Zr2Si (I4/mcm): theory against experiment

Density
- calculated, DFT (r2SCAN): 6.01 g/cm³
- calculated, DFT (PBE): 6 g/cm³
- calculated, DFT (PBEsol): 6.182 g/cm³
- calculated, r²SCAN+rVV10: 6.05 g/cm³
- calculated, optB86b-vdW: 6.08 g/cm³
- expt.: 5.99 g/cm³ (tetragonal, theoretical density)
- expt.: 6.04 g/cm³ (Al2Cu type)
- expt.: 6 g/cm³ (C16)
- expt.: 5.96 g/cm³ (C16, calculated from X-ray cell)

Lattice constant a
- calculated, DFT (PBE): 6.627 Å
- calculated, DFT (r2SCAN): 6.63 Å
- calculated, DFT (PBEsol): 6.555 Å
- expt.: 6.612 Å (tetragonal)